First-principles data

La2(HPO3)3 (Pnma) by HSE06 → computed energy gap 7.29 eV
TiNbNi (Fddd) by r2SCAN → DOS at the Fermi level 0.91 per eV per atom
Ti2GaGe3 (Amm2) by r2SCAN → E_f -0.45 eV per atom
Tb2Mo3Si4 (P2_1/c) by r2SCAN → volume-normalised absorption cross-section of a small spherical particle in water over 400–700 nm 12 μm²/μm³, volume-normalised absorption cross-section of a small spherical particle in water over 700–1350 nm 5.0 μm²/μm³
LiAg2US4 (P2/m) by HSE06 → computed energy gap 1.04 eV
VNi4Ge (C2/m) by r2SCAN → (ρλ)_max (worst transport axis) 23.7 ×10⁻¹⁶ Ω m²
Ni5GeB2 (I4/mcm) by r2SCAN → average volume per atom 9.7 A^3/atom
KNpBr6 (C2/m) by r2SCAN+rVV10 → E_f -1.48 eV per atom
Mn6O7F5 (P1) by r2SCAN+U → average Bader charge of Mn 1.94 e, average Bader charge of O -1.13 e, average Bader charge of F -0.75 e
La4NiIn (C2/c) by r2SCAN → Drude plasma frequency 2.14 eV, √⟨v_F²⟩ 2.63 ×10⁵ m/s, ρλ 30.5 ×10⁻¹⁶ Ω m², minimum plasma energy ħω_p 2.05 eV, ħω_p (max) 2.25 eV, best-axis ρλ 27.6 ×10⁻¹⁶ Ω m²
margarite-2M1 (CaAl4Si2O10(OH)2) by r2SCAN → 2p-projected electron count per O site in the occupied bands 5.2, occupied O 2p band center relative to the valence band maximum -2.85 eV
TiPdCu4 (F-43m) by r2SCAN → ħω_p (intraband, unscreened) 2.73 eV, lowest bulk plasmon energy 8.75 eV, total solar absorptance of an opaque surface 39 %, visible light transmission (VLT) through a 10 nm film 17 %, average interband ε₂ between 800 and 2500 nm 47
Cr4OF11 (P2) by r2SCAN+U → effective DOS N_v (T = 300 K) 1.4e+21 cm⁻³, energy separation to the next valence band of the same spin 0.27 eV, separation of the valence-band edges of the two spin channels 2.04 eV
CuP2O6 (C2/c) by r2SCAN → hole mass 2° off the bc-plane normal 4.7 m₀, m_h* along b 26 m₀
HfZn11Al (C2/m) by r2SCAN → average interband ε₂ between 800 and 2500 nm 35
Mg2Ni3Ge (R-3m) by r2SCAN → hyperbolic spectral bandwidth Δ(ħω) 0.00 eV, average interband ε₂ between 800 and 2500 nm 48